Within r2SCAN+rVV10, Mg₃Si(BO₃)₂(CO₃)₂ [C2] is found to have a shear modulus of 69 GPa and a Young's modulus of 181 GPa.

Li₂Ni₆RhH₉ [Immm] was studied in DFT-r2SCAN, where its volume equals 6.5 Å³ per atom.

NaAg₃Ti₂Se₆ [Cm] was studied in DFT-HSE06, where its calculated band gap equals 1.05 eV.

LiScTiO₄ [P4₁22] (temperature: 300) was studied in Boltzmann equation in PET-MAD, on a structure that the potential relaxed and DFT didn't, where its share of the lattice thermal conductivity that is tunnelling between modes at 300 K by the Boltzmann equation in a learned potential equals 21.68 %, its share of the heat-carrying phonons' scattering that is by four-phonon collisions at 300 K by the Boltzmann equation in a learned potential equals 9.3 %, its free path beyond which half of the heat is carried at 300 K by the Boltzmann equation in a learned potential equals 10.1 nm, its lattice thermal conductivity along a at 300 K by the Boltzmann equation in a learned potential equals 4.45 W/(m K), its lattice thermal conductivity along b at 300 K by the Boltzmann equation in a learned potential equals 4.45 W/(m K) and its lattice thermal conductivity along c at 300 K by the Boltzmann equation in a learned potential equals 5.61 W/(m K).